DFT (PBE) predicts that In3GaAs4 (P-43m) (+1.6% uniaxial strain along [111]) has a strain energy of 1.673 meV per atom.
DFT (PBE) predicts that CdZnS2 (P-4m2) (+1% biaxial strain in the (110) plane) has a strain energy of 0.760 meV per atom and a mean in-plane normal stress in the tension-positive convention of 0.637 GPa.
non-SCC DFTB (tight binding) predicts that 4H-SiC (+1.5% biaxial (0001) strain at constant perpendicular cell length) has a strain energy of 7.287 meV per atom and a mean in-plane normal stress in the tension-positive convention of 6.870 GPa.
DFT (PBEsol) predicts that Cu₂ZnO₄ (I4₁/a, no. 88) (biaxially strained by -0.5% in the (110) plane) has a strain energy of 0.289 meV per atom and a mean in-plane normal stress in the tension-positive convention of -0.806 GPa.
DFT (PBEsol) gives a freestanding sheet of GeSb₂Se₂Te₂ (+2.25% uniaxial strain along the shortest lattice vector) a strain energy of 2.504 meV per atom and a σ_2D (uniaxial, tensile positive) of 1.856 N/m.
DFT (PBEsol) gives VPbS₂ (P6₃/mmc, no. 194) (biaxially strained by -3% in the (112̄0) plane) a strain energy of 23.40 meV per atom and a mean in-plane normal stress in the tension-positive convention of -6.439 GPa.
PBE+D3(BJ) gives HfSSe (P3m1, no. 156) (+1.5% strain applied along the [0001] axis) a strain energy of 0.549 meV per atom and an axial stress under uniaxial loading (tensile positive) of 0.582 GPa.
MACE-MPA-0 (machine-learned potential) gives TiCo₂Al (P4/mmm, no. 123) (biaxially strained by +2% in the (110) plane) a strain energy of 8.186 meV per atom and a mean in-plane normal stress in the tension-positive convention of 5.315 GPa.
DFT (PBEsol) predicts that Mg3ZnO4 (Cmmm) (+2.4% biaxial strain in the (001) plane) has a strain energy of 11.36 meV per atom and a mean in-plane normal stress in the tension-positive convention of 8.140 GPa.
GFN1-xTB (tight binding) gives In2Al3As5 (R3m) (+1% biaxial strain in the (0001) plane) a strain energy of 1.350 meV per atom and a mean in-plane normal stress in the tension-positive convention of 0.912 GPa.
DFT (PBEsol) predicts that MgSiAs2O8 (Amm2) (-1% uniaxial strain along [010]) has a strain energy of 1.074 meV per atom and an axial stress under uniaxial loading (tensile positive) of -2.784 GPa.
PET-OMat-S (machine-learned potential) gives TiO₂-B (-2% strain applied along the [010] axis) a strain energy of 3.560 meV per atom and an axial stress under uniaxial loading (tensile positive) of -4.492 GPa.